pristine GaN(10-10), ordered monolayer of the carboxylic acid C12H24O2 (R-COOH → RCOO* + H*, R = undecyl, H* on a surface anion), molecular coverage 3.04 nm⁻², 1 per periodic cell by r2SCAN+rVV10 on rev-vdW-DF2 geometries (remark: this kind of calculation missed its lab check; such changes were mostly too negative) -> change in work function after coating, taken as the vacuum-level step with band bending neglected -1.14 eV
Sr/Ge co-substituted wurtzite GaN with cation-site fractions of 12.5% Sr and 12.5% Ge, fully relaxed, one Ga36Sr6Ge6N48 SQS, uniform switching through the layered hexagonal (P6_3/mmc) structure by DFT-PBEsol (remark: the same calculation in r2SCAN+rVV10 missed its lab check; real films switch at far lower fields) -> intrinsic coercive field for forward switching, from the steepest slope of the energy path 41.7 MV/cm, E_c (intrinsic, max. path slope, backward) 42.1 MV/cm
β-silicon nitride in P63/m, No. 176, (H_i + Ti_Si) complex, total spin moment of 0 μB in the -1 charge state and 1 μB in the -2 charge state by DD-r2SCAN (remark: such values missed their lab check) -> vertical transition energy for radiative electron capture, initial charge state -1 1.15 eV, vertical absorption energy for exciting an electron from the defect at charge -2 to the conduction band 2.78 eV, vertical emission energy for radiative capture of a hole by the defect in charge state -2 4.17 eV, E_opt (vertical), hole photoionization to the valence band from charge -1 5.80 eV
CF2 adsorbed on the hydroxylated (1-102) surface of α-Al2O3 carrying 4.1 terminal and 4.1 bridging OH per nm², associative (non-dissociative) adsorption at 0.82 nm⁻² by r2SCAN+rVV10 (remark: at best metastable, as a reacted form is lower in r2SCAN+rVV10) -> surface deformation energy 1.12 eV, adsorbate contribution to the deformation energy 0.17 eV, adsorbate-surface interaction energy E_int at the adsorbed geometry -3.05 eV, E_ads,nl (nonlocal dispersion part of the adsorption energy) -0.21 eV, ΔZPE of adsorption 0.10 eV, highest harmonic ν̃ of the adsorbate 1173 cm^-1
V transport along the (10-12)/[1-210] symmetric tilt grain boundary in hexagonal close-packed Ru by DFT-PBEsol (remark: the same calculation in r2SCAN missed its lab check) -> segregation energy, E_seg, with respect to the most stable bulk site in Ru (negative for attraction) -0.42 eV
SiH3CH3(ads) → SiH2CH3(ads) + H(ads) on NiSi2(111) (Si termination, Cl precoverage 9.5 nm⁻²), 1.15 nm² surface supercell by optB88-vdW//rev-vdW-DF2 (remark: not checked against measurements; the surface itself rearranges; the layer rearranges into a higher form than its reference, and a lower one may exist) -> Δ_rE for separately adsorbed species 0.67 eV
a-InGaZnO (In:Ga:Zn = 2:3:1), H atom (of a hydroxyl; nearest O at 0.969 and 2.46 Å; its O has Ga at 2.02 Å (which has 5 O), Ga at 2.04 Å (6 O), Ga at 2.23 Å (5 O)) at interstitial H (charge -1; as a hydroxyl; nearest metals Ga at 2.4 Å, Ga at 2.5 Å, In at 2.6 Å, Ga at 2.7 Å and In at 2.9 Å) by HSE06 on r2SCAN geometries (remark: such values missed their lab check, which had only other elements; a learned potential made the glass; it may ionize in a larger cell; metals trap two of the electrons, and in HSE06 such forms are almost never as stable as charge +1) -> C_Q (e²qQ/h) of ²H 0.288 MHz, quadrupolar asymmetry parameter η_Q 0.08
aminated m-HfO2(001) with 3.8 bridging NH2/nm² and 3.8 bridging OH/nm², surface O atom (bonded to 2 Hf, and to Si of the adsorbate; accepting an H bond from O; 0.3 Å below the adsorbate-free surface's top heavy atom) beside intact adsorbed SiF4, adsorbed at an areal density of 0.95/nm² by r2SCAN+rVV10 (remark: the surface is metastable, as it has a lower form) -> shortest O–Hf bond length 2.12 Å, O-Hf bond length (max) 2.13 Å, O–Si(ads) bond length 1.71 Å, H-bond distance as acceptor, measured to the H on the donor O 1.70 Å
Al on Se's site in free-standing monolayer 1T-PtSe2 by r2SCAN+rVV10 (remark: depends on the cell's size; a lower bound, as the guest's own compounds aren't counted; not checked against measurements) -> E_form of the neutral defect, Pt-rich, Al reference: fcc bulk 0.53 eV, E_form of the neutral defect, Se-rich, Al reference: fcc bulk 1.06 eV
hydroxylated (-111) surface of monoclinic ZrO2 with 4.5 bridging OH groups per nm², Si atom (bonded to H and 3 Cl, and to 2 O of the surface) of intact adsorbed SiHCl3, adsorbed at an areal density of 0.75/nm² by PBEsol ΔSCF on r2SCAN+rVV10 geometries (remark: not checked against measurements; at best metastable, as a reacted form is lower; a bond of the surface opens) -> Si 2p3/2 XPS chemical shift with respect to Si bound to H and 3 Cl in gas-phase SiHCl3 -2.73 eV
Ag hopping along the Rh/TiN coincidence interface (Rh(111) ∥ TiN(111), Ti-terminated), near-coincidence 16:13 cell, rotated through 13.9°, TiN layer under -0.4% and -0.4% in-plane strain by DFT-PBEsol (remark: the same calculation in r2SCAN missed its lab check; an idealized interface; metastable, as the host can rebuild around the defect) -> segregation energy, E_seg, with respect to the most stable bulk site in Rh (negative for attraction) -0.30 eV
α-cristobalite SiO2(101) with 4.9 NH2 per nm², reaction N-H* + ZrCp(NMe2)3 → N-Zr(C5H5)(NMe2)2* + HNMe2 (first ligand exchange), 1.63 nm² cell by r2SCAN+rVV10 (remark: the surface is metastable, as it has a lower form) -> calculated thin-slab band gap including surface states before the reaction 5.43 eV, calculated band gap E_g of the thin slab with surface states at the transition-state geometry 3.06 eV